1. clean Mo(100) + 2.5 Cl/nm², recoil ejection of MoCl from the surface, whole MoCl group kicked away from the surface along its normal, ligands shared with neighbours included, 9 Mo-Mo and 1 Cl-Mo surface bonds, Mo 2.12 Å below the topmost atom, 0.79 nm² slab cell at 0 K, single trajectory, 8.093 eV recoil: r2SCAN molecular dynamics force pulling the MoCl back (at 177.6 fs) 0.77 eV/Å, force pulling the MoCl back (at 226.72 fs) 0.44 eV/Å
2. an O vacancy near the interface of SiO2 on the polar faces of Al0.25Ga0.75N, 5.6 Å into the amorphous SiO2 from interface 1, the metal face, (0001), of Al0.25Ga0.75N against SiO2, at a site bonded to 2 Si: HISS (remark: one site in one model; not converged with the cell's size; the same calculation in HSE06 missed its lab check) transition level above valence band of Al0.25Ga0.75N (+2/+1) 3.38 eV, transition level above valence band of Al0.25Ga0.75N (+1/0) 3.34 eV
3. clean a-HfO2 slab, C atom (in C5H7O2; bonded to H and 2 C) of reacted acetylacetone (enol) (split into C5H7O2 (on Hf) and H (on O)), surface coverage 0.84 nm⁻²: PBEsol ΔSCF on r2SCAN+rVV10 geometries (remark: not checked against measurements; one small patch, and a learned potential made the glass; other products may be lower) core-level C 1s binding-energy shift (relative to C bonded to H and 2 C in gaseous Hacac) 0.13 eV
4. P-3m1 hexagonal La2O3 (01-11) film, free-standing, 6 cation layers, indexed on a 3.9 × 3.9 × 6.1 Å cell, 2×1 supercell, 3 O per face each replaced by 2 F, per 55 Å² cell: r2SCAN+rVV10 (remark: not checked against measurements) mean bond length of F bound to 2 cations (at the surface) 2.37 Å, mean Bader charge of F bound to 2 cations (at the surface) -0.80 e, mean bond length of F bound to 3 cations (at the surface) 2.53 Å, mean Bader charge of F bound to 3 cations (at the surface) -0.82 e, mean bond length of F bound to 5 cations (at the surface) 2.71 Å, mean Bader charge of F bound to 5 cations (at the surface) -0.83 e
5. C_O with added H near the a-HfO2/a-InGa3Zn2O8 interface, 1.9 Å from interface 1 on the amorphous InGa3Zn2O8 side: HISS (remark: one site in one model; includes a wider rearrangement of the stack; the passivant doesn't stay bonded at the defect; not checked against measurements) binding energy (positive if bound) relative to a free H atom (charge +4 before and after) 0.13 eV, binding energy (positive if bound) relative to a free H atom (charge +2 before and after) 0.15 eV
6. amorphous form of In2O3, O atom (bonded to 3 In; 3.13 Å from the defect) at an O vacancy (charge +2; the missing O was bonded to 3 In; nearest metals In at 2.1 Å, In at 2.2 Å, In at 2.4 Å, In at 2.8 Å and In at 3.3 Å): DFT-r2SCAN (remark: not checked against measurements; a learned potential made the glass; without the cell's charged background, about 0.2 eV higher per unit of positive charge; with the core hole its sign may differ) initial-state O 1s binding-energy shift (relative to its element's mean in the defect-free film) -0.05 eV, initial-state O 1s binding-energy shift (relative to the same atom without the defect) 0.20 eV
7. amorphous SiO2 with 4.1 OH per nm², band of the symmetric C-H stretch of CH3 bonded to Si (2 modes per cell) at the reacting site after the step O-H* + SiMe3(NEt2) → O-SiMe2(NEt2)* + CH4, 1.5 nm² cell: DFT-PBEsol (remark: not checked against measurements; one small patch, and a learned potential made the glass; the product may have lower forms; rough, from few k-points) infrared intensity (per cell, summed over both in-plane directions) 7.4 km/mol
8. gas-phase dissociative electron attachment e⁻ + MoCl5(thf) → MoCl4(thf)⁻ + Cl, thf: tetrahydrofuran: PBE0-D3(BJ)//ωB97X-D3(BJ) (remark: not checked against measurements) thermochemical threshold energy at 0 K -0.67 eV
9. SiH3Cl* → SiH2Cl* + H* on F-precovered, Si-terminated tetragonal MoSi2(112) (16.9 F/nm²), in-plane cell area 1.24 nm²: r2SCAN+rVV10//rev-vdW-DF2 (remark: the same calculation in rev-vdW-DF2 missed its lab check on clean surfaces' barriers; the layer has a lower arrangement that the search missed; the surface itself rearranges; the layer rearranges into a higher form than its reference, and a lower one may exist; may include a further rebuilding of the surface) energy of the transition state relative to the gas-phase reactant 1.30 eV
10. reaction Si(OSiH3)3-OSiH3 + HF + HCl (aq, Si-O cleavage, SiO2 cluster model), reactants plus 3 explicit H2O, preformed etchant complex conc. 1 M, associative mechanism: PBE0-D3(BJ)/SMD//B3LYP-D4 (remark: this method missed its lab check; the change with temperature is unreliable) log10 of the Eyring rate per bond in s⁻¹ (80 °C, 1 mol/L of preassociated etchant) -0.4
11. initially bare GaAs(110), after adsorbing 13.3 H per nm², removal of one surface atom as AsH3(g), 1.35 nm² cell: RPBE//r2SCAN+rVV10 (remark: not checked against measurements; a rebuilt layer, which a real surface needn't reach; an upper bound) removal energy (at the easiest site found, with any ligands taken from the surface) -0.06 eV
12. cubic palladium [Fm-3m], I at a vacancy trap site: PBEsol on rescaled r2SCAN geometries (remark: not checked against measurements; run without spin, though r2SCAN would give the crystal moments; the small cell strains the interstitial, raising its energy) log10 of the vacancies per host atom needed to trap half of the I (100 °C) -77.7, log10 of the vacancies per host atom needed to trap half of the I (400 °C) -43.1, log10 of the vacancies per host atom needed to trap half of the I (800 °C) -27.0
13. otherwise H-covered Si(110), band of the Si-H stretch of SiH bonded to three Si (2 modes per cell) beside the reacting site before the step Ge2H6(g) → GeH3* + GeH3* (at two bonded surface atoms (bare Si and bare Ge)), 1.3 nm² cell: rev-vdW-DF2 mean length of the stretching bonds 1.509 Å
14. F_O in the a-HfO2/a-SiO2 stack between TiN(001) contacts with 1.7 excess O per nm², 9.0 Å from the electrode's outer plane at interface 2 (with the amorphous SiO2) and 1.8 Å from the boundary between the oxides, in the amorphous SiO2, at a site bonded to 2 Si, 8.6×10¹³ per cm²: DFT-HSE06 (remark: one site in one model; includes a wider rearrangement of the stack; a lone defect's would differ; not checked against measurements) formation energy at the electrode's Fermi level (against F2 molecules and O2 molecules) 1.40 eV
15. amorphous indium gallium zinc oxide with an atomic ratio of In:Ga:Zn = 4:1:1, O atom (neighbours In at 2.11 Å (which has 4 O), In at 2.11 Å (5 O), In at 2.24 Å (5 O); 2.19 Å from the defect) at an O vacancy with one H 3.5 Å away (charge 0; as H on metal; the missing O was bonded to 2 In, 1 Ga and 1 Zn; the metals nearest to the vacant site are Zn at 1.9 Å, In at 1.9 Å, Zn at 2.7 Å, In at 2.7 Å and In at 3.5 Å): LAK on r2SCAN geometries (remark: not checked against measurements; a learned potential made the glass; it may ionize in a larger cell; this form is never the stable one in HSE06) isotropic ¹⁷O hyperfine coupling -60.0 MHz, principal ¹⁷O hyperfine value (smallest in size) -42.8 MHz, principal ¹⁷O hyperfine value (middle in size) -43.4 MHz, principal ¹⁷O hyperfine value (largest in size) -93.9 MHz
16. amorphous indium gallium zinc oxide with an atomic ratio of In:Ga:Zn = 1:3:6, O atom (neighbours Ga at 1.93 Å (which has 4 O), Zn at 1.97 Å (4 O), Zn at 1.99 Å (3 O), In at 2.16 Å (5 O); 2.54 Å from the defect) at an O vacancy (charge +2; the missing O was bonded to 1 Ga and 3 Zn; nearest metals Zn at 2.0 Å, Zn at 2.5 Å, Zn at 2.8 Å, Zn at 2.8 Å and Ga at 3.0 Å): LAK with a full core hole on r2SCAN geometries (remark: such values missed their lab check; a learned potential made the glass; includes a lasting rearrangement of the glass) shift of the onset of the O K-edge absorption (relative to the same atom without the defect) -0.02 eV, shift of the centroid of the O K-edge absorption (relative to the same atom without the defect) -0.20 eV